Calculated properties

Calculations on Ba3 Ge2 Si2 (space group Immm) (+2.25% biaxial strain parallel to (001), zero out-of-plane strain) with PET-OMAD-S (machine-learned potential) yield a strain energy per atom of 7.392 meV per atom and an avg. in-plane stress (+ = tension) of 1.760 GPa.

With CHGNet 0.3.0+D3(BJ) (machine-learned potential), we obtain for Fe4Si3Ge3 (space group C222) (+0.75% uniaxial strain along [001]) a strain energy per atom of 0.273 meV per atom and an axial stress under uniaxial loading (tensile positive) of 0.911 GPa.